HfZrNi2Cu2Al2 (P-4m2) | r2SCAN | electrons per atom (filled shells, Cu 3d): 9.7 | band centre from the Fermi level (filled shells, Cu 3d): -3.63 eV | electrons per atom (filled shells, Al 3p): 2.7 | band centre from the Fermi level (filled shells, Al 3p): -3.17 eV
La(SeO3)F (P21/c) | r2SCAN | mean electron effective mass: 2.60 electron masses
Sc6InAl5 (Immm) | r2SCAN | states at the Fermi level per eV per atom of its element (Sc 3d): 0.57 | states at the Fermi level per eV per atom of its element (In 5s): 0.018 | states at the Fermi level per eV per atom of its element (In 5p): 0.084 | states at the Fermi level per eV per atom of its element (Al 3p): 0.097
Ca2RuGaN (P4/mmm) | r2SCAN | field gradient Vzz (N): -4.46 ×10²¹ V/m² | field gradient's asymmetry (N): 0.00 | quadrupole coupling size (N): 2.20 MHz | highest NQR line (N): 1.65 MHz